{"compound": "Ni at the Σ9 symmetric tilt grain boundary with [1-10] tilt axis and (221) habit plane in fcc Rh", "system": "solute swapped for a Rh atom 1.7 Å from the plane of the boundary, one per 0.87 nm² of boundary area", "method": "r2SCAN", "remark": "this method missed its lab check", "segregation energy from a substitutional site in bulk Rh (negative if bound) [eV]": 0.00}